- BiInAl<sub>2</sub>S<sub>6</sub> (No. 15): r2SCAN mean electron effective mass 0.85 electron masses
- SrPdPtSn<sub>2</sub> (No. 129): r2SCAN states at the Fermi level per eV per atom of its element (Sr 4d) 0.38, states at the Fermi level per eV per atom of its element (Pd 4d) 0.22, states at the Fermi level per eV per atom of its element (Pt 5d) 0.32, states at the Fermi level per eV per atom of its element (Sn 5s) 0.055, states at the Fermi level per eV per atom of its element (Sn 5p) 0.46